* wurtzite BeO [P63mc], interstitial H, charge -1: HSE06 H–Be interatomic distance (3 closest Be neighbours) 1.43 Å, H–Be stretching force constant for the 3 nearest Be neighbors 3.8 eV/Å², H–O interatomic distance (3 closest O neighbours) 2.00 Å, H–O stretching force constant for the 3 nearest O neighbors 5.0 eV/Å², distance from H to each of its 4th through 6th closest O neighbors 2.03 Å, H–O stretching force constant for the 4th to 6th nearest O atoms 5.6 eV/Å²